Simulation summary

formula & space group & system & functional & remark & result \\
\hline
D03 Ta3W & Fm-3m & - & Ziman's formula (on r2SCAN's electron-phonon coupling, with PBEsol's spin-orbit correction) & - & rise of the phonon-limited resistivity with temperature at 300 K in r2SCAN, with any correction for spin-orbit coupling 0.355 % per K \\
monoclinic molybdenum(IV) oxide & P2_1/c & - & DFT-PBEsol & - & shear modulus 128 GPa; Young's modulus 334 GPa \\
nickel gallium arsenide Ni14GaAs & P4/mmm & - & DFT-r2SCAN & the magnetic order is undecided & largest atomic moment 0.91 μB; magnetisation 0.54 T; size of the spin polarisation at Fermi level 75 %; lead of parallel spins over the best other order 3 meV per magnetic atom \\
HgZnGeS4 & I-4 & (103) slab & DFT-r2SCAN & may be polar & surface energy 0.47 J/m² \\
Cu-Ag-Be compound Cu5AgBe4 & P4/m & spin-orbit: if heavy & linear response in r2SCAN & - & electron-phonon coupling λ 0.36 \\
W2Si3As3TeS3 & P-6 & - & r2SCAN+rVV10 & - & density 5.63 g/cm³; energy above competing phases 54 meV/atom; cohesive energy 4.73 eV/atom \\
Be4BC & P4/mmm & - & isotropic Eliashberg theory in PBEsol & - & superconducting temperature by isotropic Eliashberg theory 0.7 K \\
magnesium orthostannate & Cmmm & temperature: 300 & DFT-r2SCAN & - & lattice thermal conductivity in its best direction at 300 K by the Boltzmann equation in r2SCAN 11.05 W/(m K); mean lattice thermal conductivity with one isotope of each element at 300 K by the Boltzmann equation in r2SCAN 6.88 W/(m K); share of the heat-carrying phonons' scattering that is by four-phonon collisions at 300 K by the Boltzmann equation in r2SCAN 10.0 %; free path beyond which half of the heat is carried at 300 K by the Boltzmann equation in r2SCAN 11.7 nm; lattice thermal conductivity along a at 300 K by the Boltzmann equation in r2SCAN 4.91 W/(m K); lattice thermal conductivity along b at 300 K by the Boltzmann equation in r2SCAN 4.37 W/(m K) \\
sodium manganese gallium fluoride Na5Mn2GaF12 & P-1 & - & r2SCAN+U & - & density 3.49 g/cm³; energy above competing phases 34 meV/atom \\
cesium copper fluoride CsCuF3 & I4/mcm & temperature: 300 & Boltzmann equation in PET-OMat, on a structure that the potential relaxed and DFT didn't & without scattering by spins & lattice thermal conductivity along b at 300 K by the Boltzmann equation in a learned potential 0.88 W/(m K); lattice thermal conductivity along c at 300 K by the Boltzmann equation in a learned potential 2.80 W/(m K) \\
copper magnesium sulfide CuMgS2 & R3m & - & DFT-r2SCAN & - & contrast of the reflectance between polarisations at 633 nm 32 points; mean ε2 of the transitions between bands from 800 to 2500 nm 8.1; mean absorption of a small sphere in water from 700 to 1350 nm 36.1 μm² per μm³; mean absorption of a small sphere in water from 400 to 700 nm 8.5 μm² per μm³ \\
As2SeS2 & C2/m & - & r2SCAN+rVV10 & - & bulk modulus 24 GPa \\
Cd2SnTe3 & R3m & - & DFT-r2SCAN & - & density 5.76 g/cm³; energy above competing phases 30 meV/atom; cohesive energy 2.47 eV/atom \\
La2BiO2 & Cmce & temperature: 300, bands: hse06, doping: 20 & Boltzmann transport at a constant relaxation time (r2SCAN's bands fitted to HSE06's, with spin-orbit coupling) & - & Seebeck coefficient with 10²⁰ electrons per cm³ at 300 K from the bands alone -202 μV/K; conductivity mass with 10²⁰ electrons per cm³ at 300 K 0.50 mₑ; complexity factor with 10²⁰ electrons per cm³ at 300 K 8.6; peak power factor with electrons at 300 K for 10 fs 23.8 μW/(cm K²); peak power factor with electrons at 300 K for 10 fs along the best axis 38.1 μW/(cm K²); ratio of the best axis's peak power factor with electrons at 300 K to the worst axis's at that doping 22.5 \\
magnesium gallium aluminum oxide MgGaAlO4 & P4_122 & (001) slab & DFT-r2SCAN & - & surface energy 1.51 J/m² \\
Bi12GeO20 & I-4 & (130) slab & DFT-r2SCAN & - & ionization potential 4.94 eV \\